{"formula": "(001) scheelite-type calcium molybdate surface", "sg": "I41/a", "case": "11.3 Å thin film", "xc": "rev-vdW-DF2", "electron affinity [eV]": 4.28}
{"formula": "(100) Na2HgSnSe4 surface", "sg": "I-4", "case": "6.7 Å thin film", "xc": "TM", "electron affinity [eV]": 3.61}
{"formula": "(010) Ca2ScSbO6 surface", "sg": "P21/c", "case": "8.5 Å thin film", "xc": "DFT (r2SCAN)", "electron affinity [eV]": 3.59}
{"formula": "Rb2SrSnTe4", "sg": "I-42m", "case": "(001) surface, 15.9 Å film", "xc": "DFT (r2SCAN)", "electron affinity [eV]": 4.08}
{"formula": "K2CdGeSe4", "case": "(100)-cut slab, approximately 8 Å thick, indexed in the unit cell of the ordered structure", "xc": "DFT (r2SCAN)", "electron affinity [eV]": 3.73}
{"formula": "(100) In4AlP4As surface", "sg": "I-4m2", "case": "6.2 Å thin film", "xc": "DFT (PBEsol)", "electron affinity [eV]": 4.79}
{"formula": "(001) Ca2WO5 surface", "sg": "C2", "case": "5.4 Å thin film", "xc": "BEEF-vdW", "electron affinity [eV]": 2.11}
{"formula": "Ag2HgGeSe3Te", "sg": "Cm", "case": "(010) surface, 4.2 Å film", "xc": "MS0", "electron affinity [eV]": 3.98}
{"formula": "(100) Ca2NbN3 surface", "sg": "C2/c", "case": "9.2 Å thin film", "xc": "DFT (r2SCAN)", "electron affinity [eV]": 2.58}
{"formula": "(001) PbBiO2F surface", "sg": "P21/m", "case": "14.4 Å thin film", "xc": "DFT (LDA)", "electron affinity [eV]": 2.70}
{"formula": "(110) Al2AsBi surface", "sg": "I-42d", "case": "8.5 Å thin film", "xc": "TPSS", "electron affinity [eV]": 3.99}
{"formula": "(001) LiInSi2O6 surface", "sg": "C2/c", "case": "10.1 Å thin film", "xc": "r2SCAN+D4", "electron affinity [eV]": 4.01}
{"formula": "(100) FrLiPo surface", "sg": "P4/nmm", "case": "10.3 Å thin film", "xc": "HSE12s+SOC", "electron affinity [eV]": 2.19}
{"formula": "Cu2SnSSe2", "sg": "Cmc21", "case": "(110) surface, 11.8 Å film", "xc": "HISS", "electron affinity [eV]": 4.75}
{"formula": "GaSe2", "sg": "P-1", "case": "sheet, 2 layers", "xc": "TPSS", "electron affinity [eV]": 3.99}
{"formula": "ZrS2Br2", "case": "Sb substituting for S (site 1 of 2) in a sheet, 25% Sb", "xc": "HISS", "remark": "doubtful", "electron affinity [eV]": 5.04}
{"formula": "(10-10) GaAl2P3 surface", "sg": "P31m", "case": "11.6 Å thin film", "xc": "HSEsol", "electron affinity [eV]": 3.78}
{"formula": "(010) InAl2P2Sb surface", "sg": "Imm2", "case": "12.4 Å thin film", "xc": "r2SCAN+D3(BJ)-ATM", "electron affinity [eV]": 4.22}
{"formula": "Tl2SeCl2Br4", "sg": "I4/m", "case": "(101) surface, 17.4 Å film", "xc": "DFT (r2SCAN)", "electron affinity [eV]": 4.71}
{"formula": "(100) ordered Rb0.5Li0.5Br surface", "sg": "P4/nmm", "case": "10.0 Å thin film", "xc": "WC", "electron affinity [eV]": 1.96}
{"formula": "(11-20) KNaPH surface", "sg": "P3m1", "case": "7.4 Å thin film", "xc": "HISS", "electron affinity [eV]": 1.89}
{"formula": "(001) yttrium disulfide surface", "sg": "P21/c", "case": "11.6 Å thin film", "xc": "DFT (LDA)", "electron affinity [eV]": 4.24}
{"formula": "(110) cubic lithium sulfide surface", "case": "16.0 Å thin film", "xc": "HSE06@PBE", "electron affinity [eV]": 1.66}
{"formula": "(11-20) KZn4P3 surface", "sg": "R-3m", "case": "10.0 Å thin film", "xc": "DFT (PBEsol)", "electron affinity [eV]": 3.66}
{"formula": "(010) CoTiRhSe4 surface", "sg": "Cm", "case": "7.0 Å thin film", "xc": "hybrid DFT (HSE06)", "electron affinity [eV]": 4.69}
{"formula": "ordered Sn0.5Ge0.5Se", "sg": "P21/c", "case": "2D sheet, 2-layer-thick film", "xc": "r2SCAN+rVV10", "electron affinity [eV]": 3.50}
{"formula": "(100) Mg2AuGaSe4 surface", "sg": "I-42m", "case": "14.8 Å thin film", "xc": "DFT (PBEsol)", "electron affinity [eV]": 5.05}
{"formula": "(100) FrK2NbO4 surface", "sg": "I-42m", "case": "16.2 Å thin film", "xc": "hybrid DFT (HSE06)", "electron affinity [eV]": 1.93}
{"formula": "Pt2Se3Te", "case": "sheet", "xc": "HSEsol", "electron affinity [eV]": 4.79}
{"formula": "(010) HgZn4S2Te3 surface", "sg": "Cm", "case": "8.3 Å thin film", "xc": "DFT (PBEsol)", "electron affinity [eV]": 3.74}
{"formula": "(100) LaCN2F surface", "sg": "Cmcm", "case": "7.7 Å thin film", "xc": "DFT (PBEsol)", "electron affinity [eV]": 2.06}
{"formula": "Mg2CdZn2S5", "sg": "I-4m2", "case": "(100) surface, 3.9 Å film", "xc": "DFT (r2SCAN)", "electron affinity [eV]": 3.19}